Calculated properties

crystal	symmetry	case	functional	γ_surf [J/m^2]
Pb₅S₄Se(100) surface	I4/mmm, No. 139	6.3 Å film	PET-OMAD-S (machine-learned potential)	0.6